Computed values

compound  space group  theory  remark  mixing energy relative to Sr2TiHfO6 and Ba2TiHfO6 in the I4/m structure [meV atom⁻¹]
BaSrTiHfO6  I-4  DFT (PBEsol)  doubtful: the cell and its end members may not have kept one structure  8.707